DFT (PBEsol) run on Σ41 (540)[001] symmetric tilt grain boundary in diamond-cubic Si (remark: from thin grains and few k-points, so it can be tenths of an eV off; may depend on the cell's size) finished: highest occupied level relative to the bulk valence band maximum = 0.13 eV, lowest empty level relative to the bulk conduction band minimum = 0.00 eV
DFT (PBEsol) run on (100) twin boundary in the monoclinic phase of ZrO₂ (remark: from thin grains and few k-points, so it can be tenths of an eV off) finished: highest occupied level relative to the bulk valence band maximum = 0.00 eV, lowest empty level relative to the bulk conduction band minimum = 0.04 eV